First-principles data

We ran GGA-PBEsol on the band of the rock of CH3 bonded to Si (mixed with the antisymmetric Si-C stretch of CH3 bonded to Si; the 2nd highest in wavenumber of 3 such; 2 modes per cell) at the reacting site before the step O-SiMe3* + Al2Me6 → O-Al2Me5* + SiMe4 (earlier: SiMe3(NMe2) binds at O-H and loses NMe2 as HNMe2) on α-cristobalite SiO2(101) with 4.9 single silanols per nm² (1.6 nm² cell) (remark: not checked against measurements) and found that its IR intensity per cell with the field normal to the surface is 0.2 km/mol.